Calculated properties

With MS-PBEl, we obtain for Ta2Nb2VN5 (space group P3m1) a formation energy of -1.04 eV per atom.

With HSE06 hybrid DFT, we obtain for Y2TiInN (space group P4/mmm) (remark: doubtful: it includes the strain energy of another functional's geometry) a formation energy of -1.08 eV per atom.

Calculations on Hf3Mo2Pd (space group P4/mmm) with DFT (PBEsol) yield a formation energy of -0.29 eV per atom.

Calculations on HgSb2S4 (space group C2/m) with r2SCAN+rVV10 yield a formation energy of -0.36 eV per atom.

Calculations on Sr2NH (space group P-3m1) with HSE06 hybrid DFT yield a formation energy of -0.56 eV per atom.

With r2SCAN+D3(BJ), we obtain for AlTe (space group R-3m) a formation energy of -0.43 eV per atom.

With r2SCAN meta-GGA, we obtain for MgZn2Te3 (space group Cmc21) a formation energy of -0.72 eV per atom.

With rVV10, we obtain for SnSc2Te4 (space group R-3m) a formation energy of -0.88 eV per atom.

With r2SCAN+D3(BJ), we obtain for ZnSc2GeO6 (space group P-3m1) a formation energy of -2.41 eV per atom.

With vdW-DF2, we obtain for Hf2PtPd (space group Amm2) a formation energy of -0.88 eV per atom.

With AM05, we obtain for WAl5 (space group R32) a formation energy of -0.15 eV per atom.

Calculations on NbW2Si6 (space group C222) with DFT (PBEsol) yield a formation energy of -0.48 eV per atom.

With DFT-LDA, we obtain for TiGe2 (space group I4/mmm) a formation energy of -0.35 eV per atom.

Calculations on ZnBi2F8 (space group C2/m) with WC yield a formation energy of -2.52 eV per atom.

With r2SCAN meta-GGA, we obtain for GeCu3 (space group P63/mmc) a formation energy of 0.02 eV per atom.

With MS1, we obtain for MgZn3Se4 (space group P3m1) a formation energy of -0.84 eV per atom.